Calculations on the gas-phase dissociation InMe2(NEtMe) → InMe2 + NEtMe with r2SCAN-D4//ωB97X-D3(BJ) (remark: not checked against measurements) yield a bond cleavage energy at 0 K of 2.40 eV. Calculations on H2 adsorbed on Mo(110) precovered with 2.7 N(CH3)2 per nm² (1.12 nm² cell) with optB88-vdW//rev-vdW-DF2 (remark: the same calculation in rev-vdW-DF2 missed its lab check on clean surfaces; an adsorbed state may be short-lived; it may split as it lands) yield a shift in adsorption energy vs. the clean surface (positive if weaker) of 0.00 eV. With r2SCAN, we obtain for Au replacing Si (Au_Si) in quartz (silica) (P3221, no. 154) (in the q = -3 charge state) (remark: such values missed their lab check) an O 1s E_B(defective) − E_B(pristine) in the initial-state picture for an atom 3.3 Å from the defect centre of -2.47 eV, an O 1s E_B(defective) − E_B(pristine) in the initial-state picture for an atom 3.4 Å from the defect centre of -2.51 eV and an O 1s E_B(defective) − E_B(pristine) in the initial-state picture for an atom 3.7 Å from the defect centre of -2.51 eV. With vdW-DF2, we obtain for (benzene)(1,3-cyclohexadiene)ruthenium adsorbed on W(110), with half a layer of O in threefold hollows (2×1) (coverage 0.88 per nm², reacted: split into RuC6H8 (on O and W) and C6H6 (unbound), 6 Ru-C bonds opened) (remark: not checked against measurements; other products may be lower) a reactive adsorption energy relative to the gas-phase molecule (negative = exothermic) of -2.51 eV. With HSE06//r2SCAN+rVV10, we obtain for AlN(10-10), with one OH on each top Al and one H on each top N, after adsorbing 6.5 HF per nm² (0.93 nm² surface cell) (remark: a rebuilt layer, which a real surface needn't reach; the starting surface has a lower form) a vacuum level offset between the modified and unmodified surfaces (modified minus unmodified), referenced to the bulk-like region of the slab of -1.44 eV. Calculations on the gas-phase reaction YF2 → YF + F with CCSD(T)//PBE0-D3(BJ) (remark: not checked against measurements) yield a BDE at 298 K of 594.7 kJ/mol. With CCSD(T)//ωB97X-D3(BJ), we obtain for gaseous PMe2(SMe) (name: (methanethiolato)dimethylphosphine) (remark: not checked against measurements; the ion is at best metastable) an electron affinity (adiabatic) of -0.49 eV and an anion VDE of 0.95 eV. With transition-state theory on r2SCAN+rVV10, we obtain for the reaction Ru(tmm)(CO)3 → C7H5O3Ru* + H* (by C-H scission; Ru(tmm)(CO)3 = tricarbonyl(trimethylenemethane)ruthenium) at a full inhibitor layer of benzaldehyde (bound by benzaldehyde → C7H5O* + ½ H2; 2.5 per nm²), less one molecule per cell, on bare Ru(0001) (1.57 nm² cell, gas at 10 Pa) (remark: not checked against measurements; with estimated vibrations) an activation energy of the reaction from the adsorbed state, from the local Arrhenius slope at 250 °C of 0.33 eV, a log10 of the first-order pre-exponential factor for reaction of the adsorbed species in s⁻¹ at 250 °C of 12.5, a log10[k(250 °C)/s⁻¹] for the adsorbed precursor state reacting of 9.2, a log10(k_rev/s⁻¹) at 250 °C of 8.1 and a base-10 logarithm of the reactive sticking coefficient, 250 °C of -1.6. Calculations on the gas-phase ion-pair formation e⁻ + B(OEt) → B⁻ + OEt⁺ (rearranged) + e⁻ with CCSD(T)//ωB97X-D3(BJ) (remark: not checked against measurements) yield a 0 K thermochemical threshold energy of 12.25 eV. Calculations on the etch step (*Si)2(*SiH)SiF + F2(g) → (*Si)(*SiH)SiF2 + *SiF (F2 breaking the Si-Si back bond) on Si(100)-(2×1) passivated with one H per dimer atom (two per dimer) (1.18 nm² surface cell) with r2SCAN+rVV10 yield a length of the new Si-F bond in the product (shorter of two) of 1.59 Å and a length of the new Si-F bond in the product (longer of two) of 1.63 Å. With scalar-relativistic MP2, we obtain for the S + As system (two neutral atoms in free space) (lowest state found, E(AB) − E(A) − E(B)) (remark: not checked against measurements) an interaction energy at a separation of 1.5 Å of 5.021 eV, an interaction energy at a separation of 1.6 Å of 0.965 eV, an interaction energy at a separation of 1.8 Å of -2.866 eV and an interaction energy at a separation of 2 Å of -3.683 eV. Calculations on the gas-phase dissociative ionization e⁻ + SiH2FI → SiH2F + I⁺ + 2 e⁻ with PBE0-D3(BJ)//ωB97X-D3(BJ) (remark: not checked against measurements) yield a 0 K thermochemical threshold energy of 13.62 eV. With PBEsol, we obtain for wurtzite AlN with Be on 16.7% of the cation sites and Si on 16.7% of the cation sites (stress-free, one quasi-random Al32Be8Si8N48 cell, single domain) (remark: not checked against measurements) a piezoelectric tensor component e33 of 1.40 C/m2, a piezoelectric tensor component e31 of -0.47 C/m2, a piezoelectric tensor component e15 of -0.25 C/m2 and a clamped-film piezoelectric coefficient e31,f of -0.87 C/m2. With r2SCAN, we obtain for an O atom (bonded to 2 Ga and 2 Zn; 3.77 Å from the defect) at an O vacancy holding one H (charge -1; as H on metal; the missing O was bonded to 2 In, 1 Ga and 1 Zn; nearest metals Zn at 1.8 Å, In at 1.8 Å, Ga at 1.9 Å, In at 2.7 Å and Ga at 3.3 Å) in a-InGaZnO4 (cooling rate 270 K/ps) (remark: such values missed their lab check; a learned potential made the glass; it may ionize in a larger cell; metals trap two of the electrons, and in HSE06 such forms are almost never as stable as charge +1; includes a lasting rearrangement of the glass) a ¹⁷O QCC (C_Q) of -2.67 MHz and an asymmetry η_Q of the quadrupole coupling tensor of 0.61. With HSE06 on r2SCAN geometries, we obtain for a Ga atom (neighbours O at 1.91, 1.92, 1.94, 1.96 and 1.97 Å; nearest metal Ga at 3.15 Å; 4.36 Å from the defect) at an O vacancy (charge +1; the missing O was bonded to 4 Ga; nearest metals Ga at 1.9 Å, Ga at 2.2 Å, Ga at 2.3 Å, Ga at 2.4 Å and Ga at 3.5 Å) in a-In-Ga-O (cation ratio In:Ga = 1:5) (remark: not checked against measurements; a learned potential made the glass; it may ionize in a larger cell; this method's Ga and In couplings were 30 to 70% too small in two measured radicals; the isotropic part lacks core polarization; this form is never the stable one in HSE06) an isotropic component of the ⁶⁹Ga hyperfine coupling tensor of 158 MHz, a smallest-magnitude principal value of the ⁶⁹Ga hyperfine tensor of 155 MHz, a ⁶⁹Ga hyperfine principal value (intermediate in magnitude) of 156 MHz and a ⁶⁹Ga hyperfine principal value (largest in magnitude) of 164 MHz. Calculations on the Te + Lu system (two neutral atoms in free space) (lowest state found, E(AB) − E(A) − E(B)) with scalar-relativistic PBE0 (remark: not checked against measurements) yield an interaction energy at a separation of 0.9 Å of 441.9 eV, an interaction energy at a separation of 1 Å of 283.1 eV, an interaction energy at a separation of 1.1 Å of 185.5 eV, an interaction energy at a separation of 1.2 Å of 123.0 eV, an interaction energy at a separation of 1.3 Å of 82.20 eV and an interaction energy at a separation of 1.4 Å of 54.97 eV.